Computed values

* Mo2Co5NiAl4 in I4/mmm: PET-OMat-S (machine-learned potential) Hill-averaged shear modulus GH 102.0 GPa, E_VRH 260.1 GPa, C11 320.1 GPa, C12 103.8 GPa, C13 161.4 GPa, C33 244.1 GPa
* Hf4Pt3Co in Pm: SevenNet-0 (machine-learned potential) Hill-averaged shear modulus GH 26.73 GPa, E_VRH 75.94 GPa, Voigt-Reuss-Hill Poisson ratio ν_VRH 0.420, polycrystalline longitudinal sound velocity 3.545 km s⁻¹, shear sound speed (polycrystalline) 1.313 km s⁻¹, elastic-constant Debye temperature TD 168.8 K
* LaRuSn in No. 129: PET-MAD-S 1.6 (machine-learned potential) Hill-averaged shear modulus GH 29.24 GPa, E_VRH 75.56 GPa, C11 109.8 GPa, C12 80.18 GPa, C13 26.91 GPa, C33 83.14 GPa
* TaRhNiZn in No. 119: PET-OMat-S (machine-learned potential) Hill-averaged shear modulus GH 65.86 GPa, E_VRH 177.9 GPa, C11 233.9 GPa, C12 192.4 GPa, C13 159.5 GPa, C33 300.2 GPa
* VPt3 in No. 59: MEAM (force field) Hill-averaged shear modulus GH 101.0 GPa, E_VRH 270.5 GPa, relative energy vs. the Pm-3m polymorph -67.75 meV/atom, Voigt-Reuss-Hill Poisson ratio ν_VRH 0.339, polycrystalline longitudinal sound velocity 4.781 km s⁻¹, shear sound speed (polycrystalline) 2.357 km s⁻¹
* Zr2Ti2Zn in No. 65: PET-OMat-S (machine-learned potential) Hill-averaged shear modulus GH 25.56 GPa, E_VRH 70.04 GPa, Voigt-Reuss-Hill Poisson ratio ν_VRH 0.370, polycrystalline longitudinal sound velocity 4.559 km s⁻¹, shear sound speed (polycrystalline) 2.072 km s⁻¹, elastic-constant Debye temperature TD 259.9 K
* V3RhGaTe8 in No. 160: SevenNet-0 (machine-learned potential) Hill-averaged shear modulus GH 11.00 GPa, E_VRH 28.69 GPa, C11 38.17 GPa, C12 12.35 GPa, C13 18.11 GPa, C33 49.43 GPa
* CdSiAs2 in Ama2: MACE-MPA-0 (machine-learned potential) Hill-averaged shear modulus GH 14.38 GPa, E_VRH 39.56 GPa, Voigt-Reuss-Hill Poisson ratio ν_VRH 0.376, polycrystalline longitudinal sound velocity 3.915 km s⁻¹, shear sound speed (polycrystalline) 1.745 km s⁻¹, elastic-constant Debye temperature TD 199.1 K
* Sn2CSi5 in No. 35: SevenNet-0 (machine-learned potential) Hill-averaged shear modulus GH 30.55 GPa, E_VRH 81.20 GPa, Voigt-Reuss-Hill Poisson ratio ν_VRH 0.329, empirical Vickers hardness estimate 4.613 GPa, polycrystalline longitudinal sound velocity 5.507 km s⁻¹, shear sound speed (polycrystalline) 2.780 km s⁻¹
* SrMgAl4 in No. 191, in the SrMgGa4 lattice: PET-OMat-S (machine-learned potential) Hill-averaged shear modulus GH 25.16 GPa, E_VRH 65.41 GPa, Voigt-Reuss-Hill Poisson ratio ν_VRH 0.300, polycrystalline longitudinal sound velocity 5.618 km s⁻¹, shear sound speed (polycrystalline) 3.003 km s⁻¹, elastic-constant Debye temperature TD 357.4 K
* Ti5In4Si in No. 123: MACE-MPA-0 (machine-learned potential) Hill-averaged shear modulus GH 48.21 GPa, E_VRH 125.0 GPa, C11 157.7 GPa, C12 60.06 GPa, C13 82.90 GPa, C33 154.0 GPa
* Ca3CdO4 in R-3m: SevenNet-0 (machine-learned potential) Hill-averaged shear modulus GH 57.36 GPa, E_VRH 146.6 GPa, C11 195.4 GPa, C12 73.00 GPa, C13 66.39 GPa, C33 188.6 GPa